DFT results

freestanding (110)-oriented ZrO₂ thin film 8 cation layers thick, cut from the ferroelectric orthorhombic Pca2_1 phase, polar axis: c, substitution: 3 O → 2 N, substitutions per face per cell: 1, cell area: 37 Å² by r2SCAN+rVV10 (remark: not checked against measurements) -> mean d(M–N_3c) at the surface 2.14 Å, average Bader charge on surface N atoms bonded to 3 cations -1.76 e, mean d(M–O_3c) at the surface 2.12 Å, average Bader charge on surface O atoms bonded to 3 cations -1.32 e
substrate-free (100) film of beta-Ga₂O₃ (C2/m) made up of 6 cationic layers, indexed on a 12.2 × 3.0 × 5.8 Å cell, 2×1 cell, with 1 × (3 O replaced by 2 N) on each face per 35 Å² cell by r2SCAN+rVV10 (remark: not checked against measurements) -> mean d(M–N_3c) at the surface 1.87 Å, average Bader charge on surface N atoms bonded to 3 cations -1.49 e, mean d(M–O_3c) at the surface 1.89 Å, average Bader charge on surface O atoms bonded to 3 cations -1.31 e
a free-standing (0001) film of 10 cation layers cut from wurtzite (P63mc) AlN, 2×2 cell, with 3 × (F⁻ added on the positive face and H⁺ added on the negative face) per 33 Å² cell by r2SCAN+rVV10 (remark: not checked against measurements) -> mean bond length of nitrogen with 3 cation neighbours on the negatively polarised face 1.81 Å, mean QTAIM charge of N coordinated by 3 cations at the negative-polarization surface -2.36 e, average bond length of NH coordinated to 3 cations on the negatively polarized surface 1.90 Å, mean atoms-in-molecules (AIM) charge of NH shared by 3 cations on the negatively poled face -1.63 e
(112̄0) slab in vacuum with 3 cation layers cleaved from bulk wurtzite GaN (space group P6_3mc), nothing adsorbed on either face by r2SCAN+rVV10 (remark: not checked against measurements) -> mean d(M–N_3c) at the surface 1.89 Å, average Bader charge on surface N atoms bonded to 3 cations -1.52 e